Simulation summary

| Formula | System | Method | Remark | Minimum H···A hydrogen-bond distance with this atom as acceptor A and N as donor [Å] | Height h above the top non-H atom of the adsorbate-free slab [Å] |
|---|---|---|---|---|---|
| AlN(10-10) surface with every topmost Al capped by one NH2 and every topmost N by one H | Br atom (no bond to the surface; accepting 4 H bonds from N) of reacted HBr (split into Br (with no bond to the surface) and H (on N)), coverage = 1.08/nm2 | r²SCAN+rVV10 | other products may be lower | 2.21 | 1.4 |